When a surface W atom (bonded to 10 W, and to F of the adsorbate; level with the adsorbate-free surface's top heavy atom; one of 5 alike) beside reacted SF4 (split into S (on W) and 4 × F (on W)) on clean W(110) (adsorbed at a surface density of 0.88 × 10¹⁴ per cm²) is calculated with PBEsol ΔSCF on r2SCAN+rVV10 geometries (remark: its lab check passed, but had no case like this; other products may be lower), the W 4f7/2 binding energy (referenced to the Fermi level, calibrated to one measured line) is 31.36 eV and the binding energy offset of the tungsten 4f7/2 photoemission peak from the substrate's own peak is -0.03 eV.